* Ca6Pd16Al7 (Fm-3m): r2SCAN meta-GGA shear modulus μ 44 GPa, Young's modulus E 116 GPa
* aluminium antimonate (P-421m): r2SCAN+rVV10 shear modulus μ 132 GPa, Young's modulus E 332 GPa